Calculated properties

Os(0001) surface under +1% strain at 25 °C and 10 Pa / VASP (RPBE) (remark: counted from water less hydrogen) / ΔE(O*): 0.00 eV